DFT results

Mg8YZn4 [I4/mmm] was studied in LDA, where its density of states within about 0.4 eV of the Fermi level equals 0.329 states/eV per atom.
Cu at the Ga position in La4Ga2Al [R-3m] (1 in 8) was studied in r²SCAN+rVV10, where its substitution energy equals 1.06 eV.
Pd at the Ni position (9-fold site) in Hf2TiPt2Ni2As4 [Pm] (1 in 6) was studied in r²SCAN+rVV10 (remark: doubtful: it includes the strain energy of another functional's geometry), where its substitution energy equals 0.19 eV.
Within LDA+U, Au at the Al position (site 4 of 4) in kyanite (Al2SiO5) (1 in 8) (remark: doubtful: the moment doesn't fit the electron count, so bands are partly filled on this k-mesh) is found to have a net spin moment of the cell of 1.5 μB and a largest spin moment on one atom of 0.696 μB.
The (10-10) face of Mg3PdGa2Al3 [P-62m] (17.8 Å film) was studied in rev-vdW-DF2, where its work function equals 4.13 eV.
Within PBEsol, Cd at the In position in InAl5P2As4 [Pm] (1 in 4) (remark: doubtful: the moment doesn't fit the electron count, so bands are partly filled on this k-mesh) is found to have a net spin moment of the cell of 0.679 μB and a largest spin moment on one atom of 0.080 μB.
A neutral N vacancy (next to 4 Al) in GaAl3N2As2 [P3m1] (32-atom cell) was studied in r²SCAN, where its density of states within about 0.4 eV of the Fermi level equals 0.164 states/eV per atom.
The (1 1 0) face of Ti2MnFe [P4/mmm] (8.3 Å film) was studied in SevenNet-0 (machine-learned potential), where its surface energy equals 2.13 J/m².
Ba2Au5Ge3 [P-4m2] was studied in BEEF-vdW, where its density of states within about 0.4 eV of the Fermi level equals 0.346 states/eV per atom.
As substituting for P (6-fold site) in LaCo5P3 [Cmcm] (1 in 12) was studied in HSE06, where its density of states within about 0.4 eV of the Fermi level equals 0.372 states/eV per atom.
Within PET-OMat-S (machine-learned potential), Nb3C2 [R-3c] is found to have an elastic constant C44 of 135.9 GPa, a Poisson's ratio (Hill average) of 0.278, a longitudinal speed of sound in a polycrystal of 7.351 km/s, a transverse speed of sound in a polycrystal of 4.077 km/s and an elastic Debye temperature of 572.1 K.
Within r²SCAN, Co2Ni2Cu3 [R3m] is found to have a density of states within about 0.4 eV of the Fermi level of 0.737 states/eV per atom, a spin polarisation near the Fermi level of -60.41 % and a largest spin moment on one atom of 1.875 μB.